Simulation summary

1. NiMnO2(OH)2 (space group P2_1/c, monoclinic): r²SCAN+rVV10 max. atomic moment 2.48 μB, magnetic polarization J 0.20 T, energy of the lowest non-ferromagnetic order relative to the ferromagnetic state -31 meV per magnetic atom
2. K3Mo2O7Br (space group P6_3/mmc, hexagonal): r²SCAN+rVV10 formation energy -2.22 eV atom⁻¹
3. CsHg4Sb3 (space group P4/mmm, tetragonal): DFT-r2SCAN bulk modulus B0 36 GPa
4. CoF3 (space group Cmmm, orthorhombic): DFT-HSE06 calculated direct gap Eg^dir 3.74 eV, volumetric mass density 3.50 g cm⁻³ [experiment: CoF3 (hexagonal, R-3c): density 3.88 g/cm³]